Simulation summary

| crystal | symmetry | case | functional | result |
|---|---|---|---|---|
| Hf3Zr2N5 | C2/m | +3% biaxial strain in the (001) plane | PBE | lattice parameter along the a axis 11.02 Å; b lattice parameter 3.315 Å; unit-cell parameter c 7.820 Å; calculated density 10.60 g/cm^3; mean NN distance 2.254 Å; distance from hafnium to the closest atom in its first coordination shell 2.235 Å |
| NaNdZr2O6 | Fm-3m | at 20 GPa | PBE | lattice parameter along the a axis 7.994 Å; calculated density 5.795 g/cm^3; mean NN distance 2.164 Å; distance from neodymium to the closest atom in its first coordination shell 2.826 Å; longest Nd bond length in the first coordination shell 2.826 Å; volume change -9.859 % |